Calculated properties

* tetragonal Na₂CuSbS₄ [I4̄], (301) surface plane: r2SCAN surface formation energy 0.32 J/m²
* B14As3P11 [C2], (20-1) surface: r2SCAN+rVV10 surface formation energy 2.34 J/m²
* rhombohedral CsHf₂Zr₂N₅ [R3̄m], (0001) surface plane: r2SCAN surface formation energy 1.19 J/m²
* HfO2 [Pbca], (101) surface: r2SCAN surface formation energy 1.58 J/m²
* monoclinic Ba₁₂Sr₄Ca₇GeMo₈O₄₈ [Cm], (101̄) surface plane: r2SCAN (remark: perhaps lowered by a distortion) surface formation energy 1.04 J/m²
* hexagonal ScAlO₃ [P6₃cm], (112̄0) surface plane: r2SCAN surface formation energy 1.23 J/m²
* (NH4)6Tl3Mg8RuF27 [P1], (110) surface: r2SCAN (remark: perhaps lowered by a distortion) surface formation energy 0.73 J/m²
* hexagonal FeV₃N₄ [P6₃/mmc], (202̄3) surface plane: r2SCAN surface formation energy 2.66 J/m²
* tetragonal Mg₃In₄Ga [I4/mmm], (114) surface plane: r2SCAN surface formation energy 0.46 J/m²
* orthorhombic LiBiO₃ [Pnna], (011) surface plane: r2SCAN (remark: may be polar) surface formation energy 0.94 J/m²
* LiTl11Pa4F32 [P1], (01-1) surface: r2SCAN surface formation energy 0.16 J/m²
* CoGa2Al6 [P-62m], (11-20) surface, no spin: r2SCAN surface formation energy 1.25 J/m²
* monoclinic ZnSnSbP [Cc], (110) surface plane: r2SCAN+rVV10 (remark: may be polar) surface formation energy 0.76 J/m²
* KNdS2 [R-3m], (10-17) surface: r2SCAN+rVV10 surface formation energy 0.59 J/m²
* tetragonal NaLi₅Cu₄Be₅Sn₄SiS₂₀ [I4̄], (121) surface plane: r2SCAN (remark: may be polar) surface formation energy 0.50 J/m²
* tetragonal ScRu₂Ga [P4/mmm], (112) surface plane: r2SCAN surface formation energy 2.03 J/m²
* rhombohedral Ti₃Mo₂Tc₂ [R3̄m], (101̄4) surface plane: r2SCAN surface formation energy 2.91 J/m²
* orthorhombic BaV₂O₆ [C222], (001) surface plane: r2SCAN surface formation energy 0.56 J/m²
* monoclinic CuHg₈Cd₇O₁₆ [C2/m], (010) surface plane: r2SCAN surface formation energy 0.76 J/m²
* trigonal WBe₃ [P3̄m1], (0001) surface plane: r2SCAN surface formation energy 1.79 J/m²
* trigonal La₄Ir₉B₂ [P3̄m1], (101̄3) surface plane: r2SCAN+rVV10 surface formation energy 2.18 J/m²
* rhombohedral Sm₂Th₂UO₁₀ [R3̄m], (011̄5) surface plane: r2SCAN surface formation energy 0.91 J/m²
* rhombohedral TlLa₁₅O₂₄ [R3̄], (112̄0) surface plane: r2SCAN surface formation energy 0.82 J/m²
* tetragonal BeSe [P4₂/mnm], (110) surface plane: r2SCAN surface formation energy 0.45 J/m²